## FeAlF5 (space group Immm), (100) surface, 7.2 Å film
DFT (PBEsol) results
avg. NN distance rNN: 1.804 angstrom
distance between the top and bottom atomic planes of the slab: 5.732 angstrom
shortest nearest-neighbor distance: 1.710 angstrom